Simulation summary

HSE06 gives the (100) surface of V5Al3 (No. 139) (9.1-Å-thick slab) a density of states within about 0.2 eV of the Fermi level of 0.540 states/eV per atom. HSE06 gives the (101) surface of Fe8Si (I4/mmm) (12.5 Å film) a density of states within about 0.2 eV of the Fermi level of 0.368 states/eV per atom, a spin polarisation near the Fermi level of -35.92 % and a largest spin moment on one atom of 3.154 μB. LDA predicts that the (001) surface of Ir2RhAl8 (No. 71) (17.1-Å-thick slab) has a density of states within about 0.2 eV of the Fermi level of 0.319 states/eV per atom. r2SCAN gives the (110) surface of La5NS4 (No. 139) (11.5-Å-thick slab) a density of states within about 0.2 eV of the Fermi level of 0.479 states/eV per atom. HSE06 predicts that the (10-10) surface of Sc4Pd2CuIn (No. 166) (5.4-Å-thick slab) has a density of states within about 0.2 eV of the Fermi level of 0.565 states/eV per atom. r2SCAN gives a (10-11) film of IrPd2Sn4 (about 11 Å thick (on the ordered crystal's own axes), with Pb for the outermost Sn) a density of states within about 0.2 eV of the Fermi level of 0.454 states/eV per atom. HSE06 predicts that the (110) surface of BaSr2Zn (No. 123) (11.2-Å-thick slab) has a density of states within about 0.2 eV of the Fermi level of 1.053 states/eV per atom. vdW-DF-cx gives the (100) surface of Ba8Ca (No. 139) (12.8-Å-thick slab) (remark: doubtful: the cells may differ in a second way, such as a distortion that only some of them made, so their differences needn't come from the stated change) a density of states within about 0.2 eV of the Fermi level of 1.306 states/eV per atom. PBEsol gives the (10-11) surface of Rh3In4 (No. 166) (11.5-Å-thick slab) a density of states within about 0.2 eV of the Fermi level of 0.627 states/eV per atom. PBEsol predicts that MnFe4Ni5 (No. 83) has a density of states within about 0.2 eV of the Fermi level of 0.941 states/eV per atom, a spin polarisation near the Fermi level of 10.87 % and a largest spin moment on one atom of 2.510 μB. N12 gives the (110) surface of Ni2Zr2Ge3 (No. 63) (7.6-Å-thick slab) a density of states within about 0.2 eV of the Fermi level of 0.711 states/eV per atom. rVV10 predicts that a two-dimensional structure of Hf3PtS4Te4 (No. 10) (2L) has a density of states within about 0.2 eV of the Fermi level of 0.311 states/eV per atom. HSE06 predicts that the (100) surface of La2SbTe3 (No. 129) (4.4-Å-thick slab) has a density of states within about 0.2 eV of the Fermi level of 0.392 states/eV per atom. r2SCAN gives the (110) surface of TiRuRhIn (No. 216) (6.6-Å-thick slab) a density of states within about 0.2 eV of the Fermi level of 0.662 states/eV per atom. PBEsol gives the (100) surface of In2BiO5 (C2/c) (10.3 Å film) (remark: doubtful: the cell's symmetry or starting geometry may have kept it from a lower structure) a density of states within about 0.2 eV of the Fermi level of 0.352 states/eV per atom. vdW-DF-cx predicts that the (110) surface of Sc2HfIr3 (No. 123) (4.4-Å-thick slab) (remark: doubtful) has a density of states within about 0.2 eV of the Fermi level of 0.611 states/eV per atom. optPBE-vdW gives the (11-20) surface of ZrNiCuAl (No. 187) (8.3-Å-thick slab) a density of states within about 0.2 eV of the Fermi level of 0.843 states/eV per atom. LDA gives the (001) surface of Ti5Ir6Zn (No. 71) (18.5-Å-thick slab) a density of states within about 0.2 eV of the Fermi level of 0.800 states/eV per atom. HSE06 gives the (100) surface of La5GaSe4 (No. 87) (9.6-Å-thick slab) a density of states within about 0.2 eV of the Fermi level of 0.406 states/eV per atom. HSE06 predicts that the (101) surface of Ti2Co2Pd (No. 127) (7.9-Å-thick slab) has a density of states within about 0.2 eV of the Fermi level of 0.510 states/eV per atom. HSE06 gives a two-dimensional structure of PdTa2Te6 (No. 12) (1-layer-thick film) a density of states within about 0.2 eV of the Fermi level of 0.150 states/eV per atom. HSE06 predicts that the (010) surface of CoTi2S4 (No. 12) (6.6-Å-thick slab) has a density of states within about 0.2 eV of the Fermi level of 0.320 states/eV per atom. optPBE-vdW gives the (100) surface of PtZn3 (No. 139) (9.5-Å-thick slab) (remark: doubtful) a density of states within about 0.2 eV of the Fermi level of 0.251 states/eV per atom. PBEsol gives the (11-20) surface of Pd2NiGe4 (No. 166) (9.6-Å-thick slab) a density of states within about 0.2 eV of the Fermi level of 0.460 states/eV per atom. HSE06 predicts that the (11-20) surface of Ba2SrCa (R3m) (6.2 Å film) (remark: doubtful: the cells may differ in a second way, such as a distortion that only some of them made, so their differences needn't come from the stated change) has a density of states within about 0.2 eV of the Fermi level of 1.560 states/eV per atom. PBEsol predicts that the (110) surface of Mg5In4Al (P4/mmm) (4.5 Å film) (remark: doubtful) has a density of states within about 0.2 eV of the Fermi level of 0.554 states/eV per atom. r2SCAN predicts that Ti2Mo3 (No. 12) has a density of states within about 0.2 eV of the Fermi level of 1.008 states/eV per atom. mBEEF gives the (100) surface of Hf4NbC5 (I4/m) (14.5 Å film) a density of states within about 0.2 eV of the Fermi level of 0.190 states/eV per atom. HSE06+D3(BJ) gives a two-dimensional structure of Ni2PTe2 (No. 194) (2L) a density of states within about 0.2 eV of the Fermi level of 0.378 states/eV per atom. PBEsol predicts that a thin (11-20)-oriented layer of CaCu2Al (roughly 10 Å in thickness, outermost Al sites occupied by Si) has a density of states within about 0.2 eV of the Fermi level of 0.486 states/eV per atom. MS-B86bl predicts that a (110) film of Sc2PtSn (about 9 Å thick (on the ordered crystal's own axes)) has a density of states within about 0.2 eV of the Fermi level of 0.365 states/eV per atom. PBEsol gives Ag5In4 (No. 2) a density of states within about 0.2 eV of the Fermi level of 0.323 states/eV per atom.